DFT results

Crystal  Case  Theory  Remark  ¹⁴N nuclear quadrupole coupling constant [MHz]  net unpaired spin inside the atomic Voronoi polyhedron [electrons]
w-aluminum nitride  Be incorporated on the Al sublattice neighboring the H interstitial, charge -1, spin 1/2, about Cs symmetry, nucleus: N with 4 Al at 1.87 to 1.92 Å and 1 H at 2.14 Å, 2.14 Å from the atom with the most spin  r2SCAN on HSE06 geometries  this charge is never the stable one  0.14  0.053
cubic boron nitride  S incorporated on the N sublattice neighboring the B vacancy, charge -1, spin 1/2, about C3v symmetry, nucleus: N with 3 B at 1.49 to 1.51 Å, 2.35 Å from the atom with the most spin, mean of 3 alike  r2SCAN on HSE06 geometries  -  -2.05  0.158